zirconium monosulfide in P4/nmm, #129 (-1.5% isotropic strain within the (110) plane) was studied in LAK, where its density of states within about 0.2 eV of the Fermi energy equals 0.651 states/eV per atom, its mean carrier speed at the Fermi energy equals 4.366 10⁵ m/s, its E_strained − E_unstrained equals 6.920 meV/atom and its ⟨σ∥⟩ (tension positive) equals -4.094 GPa.
Within rVV10, ScGe₃ in Cmcm, #63 is found to have a density of states within about 0.2 eV of the Fermi energy of 0.364 states/eV per atom.
Within LDA, BaAu₃Cu₂ in P6/mmm, #191 (lattice fixed to that of BaPt₃Cu₂) is found to have a density of states within about 0.2 eV of the Fermi energy of 0.362 states/eV per atom.
Pt₂NiSi₃ in R3m, #160 (-3% isotropic strain within the (112̄0) plane) was studied in HSE06, where its density of states within about 0.2 eV of the Fermi energy equals 0.315 states/eV per atom, its E_strained − E_unstrained equals 15.18 meV/atom and its ⟨σ∥⟩ (tension positive) equals -4.986 GPa.
Within HSE06, δ′-niobium mononitride in P6₃/mmc, #194 (+3.38% [0001]/[11̄00] shear strain) is found to have a density of states within about 0.2 eV of the Fermi energy of 0.139 states/eV per atom, an E_strained − E_unstrained of 8.835 meV/atom and a σ_shear of 7.959 GPa.
Within optB88-vdW, Ce2N2Cl5 in Cmmm (at 1 GPa) (remark: doubtful: the run may have ended in a false, metastable or unconverged electronic or spin state) is found to have a density of states within about 0.2 eV of the Fermi energy of 1.879 states/eV per atom.
ScInGaTiO₆ in R3, #146 (lattice fixed to that of ScInGaCrO₆) was studied in PBEsol, where its density of states within about 0.2 eV of the Fermi energy equals 0.448 states/eV per atom, its spin polarization ratio near the Fermi energy equals 81.31 % and its largest atomic spin magnetic moment equals 0.481 Bohr magnetons.
Ag₇Cu in C2/m, #12 was studied in r2SCAN, where its density of states within about 0.2 eV of the Fermi energy equals 0.244 states/eV per atom and its energy difference ΔE with respect to the P4/mmm phase equals 12.39 meV/atom.